Calculated properties

MnHfBr6 (R-3, No. 148)
functional: HISS
remark: doubtful
hole mass (harmonic mean over directions): 1.055 m_e